Simulation summary

Formula, Space group, Functional, Result
La2Ni2Ga, C2/c, r2SCAN, ε2 at 3 eV excluding the intraband (Drude) term 15; ε2 at 5 eV excluding the intraband (Drude) term 7.1
PuSF, No. 129, r2SCAN, ε2 at 0.5 eV excluding the intraband (Drude) term 12; ε2 at 0.75 eV excluding the intraband (Drude) term 6.6; ε2 at 1 eV excluding the intraband (Drude) term 5.1; ε2 at 1.25 eV excluding the intraband (Drude) term 2.0; ε2 at 1.5 eV excluding the intraband (Drude) term 0.89; ε2 at 2 eV excluding the intraband (Drude) term 1.3
Ti4CuSi4, C2/m, r2SCAN, ε2 at 0.5 eV excluding the intraband (Drude) term 43; ε2 at 0.75 eV excluding the intraband (Drude) term 45; ε2 at 1 eV excluding the intraband (Drude) term 38; ε2 at 1.25 eV excluding the intraband (Drude) term 31; ε2 at 1.5 eV excluding the intraband (Drude) term 25; ε2 at 2 eV excluding the intraband (Drude) term 19
Y2Ni4Ge3Sb, No. 115, r2SCAN, ε2 at 0.5 eV excluding the intraband (Drude) term 53; ε2 at 0.75 eV excluding the intraband (Drude) term 32; ε2 at 1 eV excluding the intraband (Drude) term 24; ε2 at 1.25 eV excluding the intraband (Drude) term 20; ε2 at 1.5 eV excluding the intraband (Drude) term 16; ε2 at 2 eV excluding the intraband (Drude) term 12
SrAg2Au, R3m, r2SCAN, ε2 at 3 eV excluding the intraband (Drude) term 4.8; ε2 at 5 eV excluding the intraband (Drude) term 3.7
ordered Hf0.5Zr0.5Pd, No. 26, r2SCAN, ε2 at 0.5 eV excluding the intraband (Drude) term 70; ε2 at 0.75 eV excluding the intraband (Drude) term 44; ε2 at 1 eV excluding the intraband (Drude) term 35; ε2 at 1.25 eV excluding the intraband (Drude) term 29; ε2 at 1.5 eV excluding the intraband (Drude) term 26; ε2 at 2 eV excluding the intraband (Drude) term 19
Mg2Rh5ZnP2, No. 127, r2SCAN, ε2 at 3 eV excluding the intraband (Drude) term 9.6; ε2 at 5 eV excluding the intraband (Drude) term 7.9
MgZrAu2Ga2, No. 187, r2SCAN, ε2 at 0.5 eV excluding the intraband (Drude) term 17; ε2 at 0.75 eV excluding the intraband (Drude) term 32; ε2 at 1 eV excluding the intraband (Drude) term 31; ε2 at 1.25 eV excluding the intraband (Drude) term 19; ε2 at 1.5 eV excluding the intraband (Drude) term 21; ε2 at 2 eV excluding the intraband (Drude) term 16